We ran ωB97M-V//r2SCAN+rVV10 on the ligand transfer F* + TiCl4 → Cl* + TiFCl3, which hands Cl to a top Zr atom (originally bonded to 5 F and 3 O; already with 1 Cl in place of as many F) on F-terminated m-ZrO2(-111) (18.0 F nm⁻²) (1.33 nm² cell) (remark: r2SCAN+rVV10 missed its lab check on barriers; the saddle may be that of another motion; the starting surface has a lower form; the surface is metastable, as it has a lower form) and found that its intrinsic activation energy (relative to the adsorbed reactant) is 0.21 eV, its transition-state energy relative to the separated reactants is -0.32 eV and its reverse barrier height referenced to an intermediate is 0.15 eV.
We ran RPBE//r2SCAN+rVV10 on the ligand transfer F* + In(CH3)3 → CH3* + InF(CH3)2, which hands CH3 to a top Al atom (originally bonded to 3 O and 3 F) on fluorinated α-Al2O3(0001) with 15.3 F/nm² (1.37 nm² cell) (remark: r2SCAN+rVV10 missed its lab check on barriers) and found that its intrinsic activation energy (relative to the adsorbed reactant) is 1.78 eV, its transition-state energy relative to the separated reactants is 2.04 eV, its activation energy of the reverse reaction, measured from the adsorbed products is 1.08 eV and its largest cumulative energy rise from any state to a later one on the reaction and desorption pathway is 2.04 eV.
When the reaction O-SbCl2* + H2S → O-SbCl(SH)* + HCl (co-reactant's ligand exchange; following O-H* + SbCl3 → O-SbCl2* + HCl; the grafted Sb is bonded to one O of the surface) on hydroxylated α-cristobalite SiO2(101) with 4.9 single silanols per nm² (1.63 nm² cell) is calculated with RPBE//r2SCAN+rVV10 (remark: r2SCAN+rVV10 missed its lab check on barriers; a higher saddle may lie on the way), the activation barrier from the adsorbed state is 0.76 eV, the transition-state energy relative to the separated reactants is 0.68 eV, the reverse reaction barrier relative to the adsorbed product state is 0.36 eV and the max(Ej − Ei) over all states i and later states j of the reaction path, including the desorbed state is 0.76 eV.
When the etch step F(g) → F (on its neighbour Si), with the surface's Si-Si (the named bond) parted (the first reaction of F• near the Si-Si dimer bond of (*Si)2(*SiCl)SiCl) on dimer-reconstructed Si(100)-(2×1) surface with each dimer atom capped by one Cl (1.18 nm² cell) is calculated with rev-vdW-DF2//r2SCAN+rVV10 (remark: r2SCAN+rVV10 missed its lab check on barriers; a barrierless path may exist; a lower path may exist; another bond may react more easily; its electronic state is in doubt; semilocal DFT tends to lower or remove radicals' barriers; the etchant has already bound at the start; the saddle may be that of another motion), the transition-state energy relative to the initial state of the path is 0.21 eV, the transition-state energy relative to the separated reactants is -2.86 eV and the effective barrier, defined as the largest rise from any state to a later state is 0.21 eV.
We ran RPBE//r2SCAN+rVV10 on the ligand transfer F* + Hhfac → hfac* + HF, which hands hfac to a top Ga atom (originally bonded to 3 N and 3 F) on (0001) surface of GaN with an F : top-Ga ratio of 3 : 4 (1.40 nm² cell) (remark: r2SCAN+rVV10 missed its lab check on barriers; a higher saddle may lie on the way; other bonds change too; the polar slab has an unscreened field) and found that its intrinsic activation energy (relative to the adsorbed reactant) is 0.17 eV, its activation energy of the reverse reaction, measured from the adsorbed products is 0.87 eV and its largest cumulative energy rise from any state to a later one on the reaction and desorption pathway is 0.73 eV.
We ran RPBE//r2SCAN+rVV10 on the etch step *GaF + HF(g) → *GaF-F + H (on 1 O), where F is shared with Ga (HF splitting its H-F bond; once the site has reacted with 1 HF) on bare β-Ga2O3(010) (1.37 nm² cell) (remark: not checked against measurements; a barrierless path may exist; a higher saddle may lie on the way; a lower path may exist; a surface atom is also pulled from its site; the molecule first splits at other atoms; the saddle covers only a later part of the step; the surface is metastable, as it has a lower form) and found that its activation energy barrier with the start of the path taken as zero is 0.47 eV and its transition-state energy relative to the separated reactants is -0.69 eV.
When the etch step (*Ge)3GeBr + HF(g) → (*Ge)3GeF + HBr(g) (HF replacing Br) on mono-Br-terminated Ge(111), one Br per top-layer Ge (1.25 nm² cell) is calculated with r2SCAN+rVV10 (remark: this method missed its lab check on barriers; a higher saddle may lie on the way), the intrinsic activation energy (relative to the adsorbed reactant) is 1.43 eV, the transition-state energy relative to the separated reactants is 1.22 eV and the activation energy of the reverse reaction, measured from the adsorbed products is 1.02 eV.
When the reaction SnH2* → SnH* + H* (decomposition of an adsorbed fragment; the group's H moves to a surface Ge atom that is bonded to its site) bridging neighbouring atoms of two dimers in one row (Si and Si) on otherwise clean Si0.5Ge0.5(001)-2×1, strained to the lattice of Si (−2.0%) (2.36 nm² cell) is calculated with HSE06-D3(BJ)//r2SCAN+rVV10 (remark: r2SCAN+rVV10 missed its lab check on barriers; a state with two lone dangling bonds may have a lower, spin-polarized form; one random arrangement of the alloy), the barrier height is 0.63 eV and the ΔE‡_rev is 0.71 eV.
We ran r2SCAN+rVV10 on the reaction La-O + H2O → La-OH + H-O of one molecule with one La-O bond in a-La2Hf2O7 (at the bond with the lowest transition state found) (remark: barely checked against measurements; a learned potential made the glass; probably about 0.2 eV too low, to judge by coupled cluster on molecules; the search is unsure in glasses with a metal; the attacked bond doesn't fully break) and found that its reaction barrier measured from the molecule's most stable state beside the bond is 0.08 eV.
When the reaction AlCl3(g) → AlCl2* + Cl* (dissociative adsorption; AlCl2 goes to the N atom and Cl to the In atom) at two top atoms that face each other across a trough (bare In and bare N) on bare InN(10-10) (1.61 nm² cell) is calculated with r2SCAN+rVV10 (remark: this method missed its lab check on barriers), the activation barrier from the adsorbed state is 0.42 eV, the transition-state energy relative to the separated reactants is -3.40 eV and the ΔE‡_rev is 0.59 eV.
We ran rev-vdW-DF2 on r2SCAN+rVV10 geometries on the reaction Ti-O + CH3OH → Ti-OCH3 + H-O of one molecule with one Ti-O bond in a-TiO2 (at one 1.95 Å bond picked as typical, with the attacked Ti bonded to 6 O, and the leaving O to 3 Ti at angles of 107° and 135° to the bond) (remark: barely checked against measurements; a learned potential made the glass; other bonds change too; probably about 0.2 eV too low, to judge by coupled cluster on molecules; the search is unsure in glasses with a metal; includes the molecule's move from another atom, where it may react more easily; the attacked bond doesn't fully break; a higher saddle may lie on the way) and found that its reaction barrier measured from the molecule's most stable state beside the bond is 0.88 eV.
When the ligand transfer F* + CCl4 → Cl* + CFCl3, which hands Cl to a top Hf atom (originally bonded to 5 F and 3 O) on F-terminated m-HfO2(-111) (18.3 F nm⁻²) (1.31 nm² cell) is calculated with ωB97M-V//r2SCAN+rVV10 (remark: r2SCAN+rVV10 missed its lab check on barriers; a lower path may exist; the starting site has a lower form; the surface is metastable, as it has a lower form), the intrinsic activation energy (relative to the adsorbed reactant) is 1.11 eV, the transition-state energy relative to the separated reactants is 0.62 eV and the activation energy of the reverse reaction, measured from the adsorbed products is 0.27 eV.
We ran rev-vdW-DF2//r2SCAN+rVV10 on the reaction Co(CO)3(NO) → Co(CO)2(NO)* + CO (neutral ligand's displacement) on β-Si3N4 (0001) surface with NH2 and NH densities of 6.0 and 6.0 nm⁻², respectively (1.50 nm² cell) (remark: not checked against measurements; a higher saddle may lie on the way) and found that its activation barrier from the adsorbed state is 1.06 eV, its transition-state energy relative to the separated reactants is 0.74 eV, its reverse reaction barrier relative to the adsorbed product state is 0.59 eV and its max(Ej − Ei) over all states i and later states j of the reaction path, including the desorbed state is 1.06 eV.
We ran PBE0-D3(BJ) on r2SCAN+rVV10 geometries on the reaction Si-O + HCl → Si-Cl + H-O of one molecule with one Si-O bond in a-Al2SiO5 (at one 1.57 Å bond picked for a low transition state, with the attacked Si bonded to 4 O, and the leaving O to 1 Si and 1 Al at an angle of 134° to the bond) (remark: barely checked against measurements; a learned potential made the glass; other bonds change too; probably about 0.2 eV too low, to judge by coupled cluster on molecules; the search is unsure in glasses with a metal; the attacked bond doesn't fully break) and found that its reaction barrier measured from the molecule's most stable state beside the bond is 0.59 eV.
When the reaction O-H* + Zn(acac)2 → O-Zn(acac)* + Hacac (first ligand exchange) on wurtzite ZnO(0001) with a bridging hydroxyl coverage of 5.6 OH/nm² (1.08 nm² cell) is calculated with HSE06-D3(BJ)//r2SCAN+rVV10 (remark: r2SCAN+rVV10 missed its lab check on barriers; crowded by its periodic images; the polar slab has an unscreened field), the activation barrier from the adsorbed state is 1.32 eV, the transition-state energy relative to the separated reactants is -0.91 eV and the reverse barrier (from the adsorbed state) is 0.70 eV.
We ran ωB97M-V//r2SCAN+rVV10 on the reaction PH2* → PH* + H* (decomposition of an adsorbed fragment; the group's H moves to a surface Si atom that is bonded to its site) at the two atoms of one dimer (Si-PH2 and bare Si) on otherwise H-covered 2×1 surface of 3C-SiC(001) (1.52 nm² cell) (remark: r2SCAN+rVV10 missed its lab check on barriers; the reference surface relaxed to a lower form) and found that its barrier height is 1.24 eV and its ΔE‡_rev is 1.56 eV.
We ran rev-vdW-DF2//r2SCAN+rVV10 on the ligand transfer O* + Hacac → O-H* + acac*, which hands acac to a top La atom (originally bonded to 6 O) on pristine (0001) facet of h-La2O3 (1.20 nm² cell) (remark: not checked against measurements) and found that its intrinsic activation energy (relative to the adsorbed reactant) is 0.05 eV, its transition-state energy relative to the separated reactants is -0.84 eV, its activation barrier in the reverse direction is 0.64 eV and its effective barrier, defined as the largest rise from any state to a later state is 0.05 eV.